Computed values

crystal, symmetry, functional, Co-site μ_spin magnitude (incl. SOC) [μB]
CoSbO2Br, P21/m, r2SCAN+U+rVV10, 2.59